{"formula": "ScZr3Sn2", "sg": "P-4m2", "xc": "BEEF-vdW", "DOS near EF (about ±0.4 eV) [states/eV per atom]": 0.902}
{"formula": "LuLaO2", "sg": "R-3m", "xc": "LDA", "DOS near EF (about ±0.4 eV) [states/eV per atom]": 0.289}